r2SCAN on HSE06 geometries predicts that a defect pair of a Ta substitutional on Hf and an Y substitutional on Hf in HfO2 [#29] (charge -1, spin 1/2, about C1 symmetry, nucleus: Hf with 7 O at 1.99 to 2.25 Å, 3.93 Å from the atom with the most spin) (remark: the electron may be partly the host's own) has an atomic spin population (Voronoi partitioning) of 0.007 electrons.
PBE0-D3(BJ)/SMD//B3LYP-D4 predicts that the aqueous-phase oxidation of GeH3-SiH3 at its Ge-Si bond by a peracetic acid/HF mixture (SiGe cluster model) (3 further explicit waters, etchant at 1 mol/L, its parts already together, one-step oxidation) (remark: this method missed its lab check; the change with temperature is unreliable; ωB97M-V's barriers for Ge and SiGe are far above those from measured etch rates) has a log₁₀(k_TST/s⁻¹) per bond (80 °C, [preassociated etchant] = 1 M) of -3.9.
r2SCAN+rVV10 gives the reaction O-H* + O-Mg(C5H5)* → (O)2Mg* + CpH (later ligand exchange; following O-H* + MgCp2 → O-Mg(C5H5)* + CpH; the grafted Mg is bonded to one O and one OH of the surface) on α-cristobalite SiO2(101) with 4.9 single silanols per nm² (1.63 nm² cell) (remark: may be largely strain) an E_HOMO − E_vac of the slab after the reaction step with any gaseous product removed of -7.06 eV, a slab ε_LUMO referenced to the vacuum level (after the step, any evolved gas removed) of -1.56 eV and a post-step minus pre-step surface dipole moment per cell (outward positive, any released gas excluded) of 0.33 e Å.
rev-vdW-DF2//r2SCAN+rVV10 predicts that the etch step (*Ge)(*GeH)2GeBr + Br2(g) → (*GeH)2GeBr2 + *GeBr (Br2 breaking the Ge-Ge back bond) on Ge(110) whose top-layer Ge atoms each carry one H (1.36 nm² cell) (remark: not checked against measurements) has an initial-state adsorption energy E_ads (negative values indicate binding) of -0.41 eV and a ΔE_rxn (separated reactants → product) of -1.32 eV.
optB88-vdW//rev-vdW-DF2 gives the reaction Cu(hfac)* → Cu(CF3C(O)CC(CF3)O)* + H* on Al/Cu-terminated θ-CuAl2(101) (hfac: hexafluoroacetylacetonate) (remark: this method puts whole depositions too far uphill) a ΔrE for separately adsorbed species of 0.59 eV.
ωB97M-V//r2SCAN+rVV10 predicts that the reaction O-H* + O-AlBr2* → (O)2AlBr* + HBr (later ligand exchange; following O-H* + AlBr3 → O-AlBr2* + HBr; the grafted Al is bonded to one O and two OH of the surface) on hydroxylated α-Al2O3(0001), with 15.3 bridging OH per nm² (1.37 nm² cell) (remark: r2SCAN+rVV10 missed its lab check on barriers) has an E_act of 0.47 eV, an activation energy of the reverse reaction starting from an intermediate of 0.15 eV and an overall energy barrier including desorption (largest rise from any state to a later one) of 0.77 eV.
detailed balance with unit sticking on r2SCAN+rVV10//rev-vdW-DF2 predicts that Al(CH2CHCH2)(N(CH3)2)2 adsorbed on Al-terminated Ni2Al3(10-11) (remark: the same calculation in rev-vdW-DF2 missed its lab check on binding energies) has a log10 k_des(200 °C) in s⁻¹ of -17.1, a log10 k_des(300 °C) in s⁻¹ of -10.3 and a log10 k_des(400 °C) in s⁻¹ of -5.5.
DFT (PBEsol) predicts that the Sb solute atom at the (110) surface of Mo [#229] (unreconstructed, with the step along [1-11], on the vicinal (5 4 -1) surface with terraces 11.5 Å wide, one Sb per 8.1 Å of step, relative to Sb in place of a top-layer Mo atom in the terrace's middle) (remark: not checked against measurements) has a site energy of the solute embedded in the step edge in place of one molybdenum atom of -0.49 eV, an energy of the adatom site at the step, with the extra Mo atom at its bulk chemical potential of -0.34 eV and an energy of the terrace adatom site, with the extra Mo atom at its bulk chemical potential of 0.30 eV.